[transition-state theory on r²SCAN+rVV10 (no better than guessing on published processes)] bare Cu(111) versus 4H-SiC(0001), with one OH on each top Si atom, initial uptake of methoxo(methyl)bis(methylcyclopentadienyl)hafnium with no inhibitor, partial pressure of the precursor: 10 Pa (remark: this method missed its lab check on sticking probabilities; first steps on ideal surfaces, not a film's selectivity; the limits are for a further step that takes 1 s or no time; this approach missed its lab check on selectivity; uptake on Cu(111) may be too high; uptake on hydroxylated SiC may be too low): lower-bound log₁₀ uptake-rate ratio, Cu(111)/hydroxylated SiC, at 150 °C = 9.0, lower-bound log₁₀ uptake-rate ratio, Cu(111)/hydroxylated SiC, at 250 °C = 7.2, lower-bound log₁₀ uptake-rate ratio, Cu(111)/hydroxylated SiC, at 350 °C = 6.3, upper bound on log₁₀(r_Cu(111)/r_SiC) for hydroxylated SiC at 150 °C = 14.2, upper bound on log₁₀(r_Cu(111)/r_SiC) for hydroxylated SiC at 250 °C = 12.2, upper bound on log₁₀(r_Cu(111)/r_SiC) for hydroxylated SiC at 350 °C = 10.5